Within HSE, the (20-1) surface of Pd2P2O7 in C2/c (ending in O over O, half a plane of Pd, P and O, from the bulk band edges) is found to have an electron affinity χ of 5.29 eV.
the CdBeGe2As4 (0 0 1) surface in I-4 (half a layer of As termination above CdGe, from the bulk band edges) was studied in r²SCAN, where its electron affinity χ equals 4.43 eV.
Experiment gives Si2ON2 (Cmc21) a density of 2.81 g/cm³ (orthorhombic, theoretical (full) density). Within r²SCAN, sinoite (Si2ON2) is found to have an energy above the hull (EAH) of 0.0 meV per atom, an atomisation energy per atom of 6.18 eV per atom and a mass density of 2.80 g/cm^3.
Within r²SCAN+rVV10, the Ga2GeTe (1 1 0) surface in I-42d (Ga termination above GeTe) is found to have a tensile surface stress τ averaged over in-plane directions of 0.6 N/m.